- ordered MgAl0.5In0.5 (P2/m): DFT-PBE D(E) averaged from about 0.4 eV below to about 0.4 eV above EF 0.377 states/eV per atom
- perovskite BaZrS3 (Pnma), (001) surface, 13.9 Å film: DFT-PBEsol average nearest-neighbor distance 2.574 Å, film thickness measured between the outermost atomic centers 13.13 Å, separation of the closest pair of atoms 2.346 Å